Compound & Symmetry & Functional & Formation energy [eV/atom] \\
\hline
Rb2TiTeO6 & Fm-3m & DFT (r2SCAN) & -2.0 \\